Simulation summary

With r²SCAN, we obtain for Rb2BaZn2S4 (P1) an enthalpy of formation of -1.40 eV per atom.